crystal & case & functional & remark & result \\
\hline
low-density a-InGaZnO$_{4}$ model with ρ = 4.75 g·cm⁻³ & O atom (bonded to 1 In and 2 Ga; 3.68 Å from the defect) at interstitial H (charge +1; as a hydroxyl; nearest metals Zn at 2.4 Å, Ga at 2.5 Å, Zn at 2.7 Å, Zn at 3.3 Å and Zn at 3.3 Å) & r²SCAN & not checked against measurements; a learned potential made the glass; includes a lasting rearrangement of the glass; without the cell's charged background, about 0.2 eV higher per unit of positive charge; with the core hole its sign may differ & initial-state O 1s binding-energy shift (relative to its element's mean in the defect-free film) 0.25 eV; initial-state O 1s binding-energy shift (relative to the same atom without the defect) 0.10 eV \\
α-cristobalite SiO$_{2}$(101) surface with 4.9 single silanol groups per nm² & O atom (in C8H21HfN2O2; bonded to H and C; accepting 2 H bonds from O, donating an H bond to O) of the adsorbed product of the step O-Hf(NEtMe)3* + glycol → O-Hf(NEtMe)2(OCH2CH2OH)* + HNEtMe (earlier: Hf(NEtMe)4 binds at O-H and loses NEtMe as HNEtMe), θ = 0.61 nm⁻² & r2SCAN+rVV10 & the product may have lower forms & bond length O-H 0.98 Å; bond length O-C 1.44 Å; shortest hydrogen-bond length from H to its acceptor (accepted from O) 1.74 Å; hydrogen-bond length from H to its acceptor (donated to O) 1.84 Å; height above the adsorbate-free surface's top heavy atom 1.1 Å \\